Calculated properties

formula & case & functional & remark & length of the breaking Ru-O bond in the transition state [angstrom] & ν$_{imag}$ of the transition state (magnitude, slab frozen) [1/cm] & net Bader charge of the adsorbate at the transition state [e] & ZPE correction to E$_a$,fwd [eV] \\
\hline
reaction RuO(dmbd)* → Ru(dmbd)* + O* on Ru(10-11) & dmbd: 2,3-dimethylbutadiene & rev-vdW-DF2 & the barrier may be far too high, as the path may not begin at the reactant's lowest pose & 2.42 & 129 & -0.64 & 0.06 \\